First-principles data

HSEsol predicts that Ti2MoGa2 (C2/m) has an atomic volume of 15.2 A^3/atom.